DFT results

| formula | space group | functional | interband threshold energy E_ib [eV] | opaque-surface solar absorptance α_sol [%] | visible light transmittance of a 10 nm film [%] | hyperbolic spectral bandwidth Δ(ħω) [eV] | mean imaginary part of the interband dielectric function from 800 to 2500 nm |
|---|---|---|---|---|---|---|---|
| orthorhombic AgPaS3 | Pmc21 | r2SCAN meta-GGA | 0.43 | 61 | 39 | 0.00 | 8.6 |
| monoclinic AgSb2Sr2 | C2/m | r2SCAN+rVV10 | 0.83 | 60 | 26 | 0.00 | 3.4 |